First-principles data

According to r2SCAN+rVV10, t-phase Hf0.5Zr0.5O2 (P42/nmc) with 3.12% Mg (cation-site basis) and 1.56% compensating O vacancies (O-site basis) (epitaxially strained to the (111) plane of the polar phase at 0% biaxial strain, in its own lowest-energy orientation, single Zr16Hf15MgO63 SQS) has a volume per cation of 33.20 Å³ and a mean of the two in-plane normal stresses (positive in tension) of 0.1 GPa. According to r2SCAN+rVV10, Gd-doped polar orthorhombic ZrO2 (Pca2₁) with Gd on 6.25% of cation sites and charge-compensating vacancies on 1.56% of O sites ((001) film biaxially strained by -3%, one Zr30Gd2O63 SQS, P reversal in 32 f.u., lowest path found, path unconstrained) (remark: 4f levels left out) has an average volume per cation in the transition-state structure of 33.01 Å³ and a computed electronic band gap (at the transition state) of 4.20 eV.